DFT results

| crystal | symmetry | method | result |
|---|---|---|---|
| Fe2PtGa | F-43m | r²SCAN | magnetisation 1.22 T; spin polarisation at Fermi level -30 % |
| Rb3Bi3ZrS8 | R-3m | r2SCAN+rVV10 | mean Bader charge (Rb) 0.81 e; mean Bader charge (Bi) 1.40 e; mean Bader charge (Zr) 2.21 e; mean Bader charge (S) -1.11 e |
| LaNi2Ir | R-3m, rhombohedral | r²SCAN | absorption of a small sphere in water (400 to 700 nm) 13 μm²/μm³; absorption of a small sphere in water (700 to 1350 nm) 3.1 μm²/μm³ |
| Hf3Co8Pd | R3m | r²SCAN | plasma frequency 2.35 eV; rms Fermi velocity 1.85 ×10⁵ m/s; resistivity times mean free path 22.6 ×10⁻¹⁶ Ω m²; lowest plasma frequency 2.21 eV; highest plasma frequency 2.42 eV; resistivity times mean free path along best axis 22.0 ×10⁻¹⁶ Ω m² |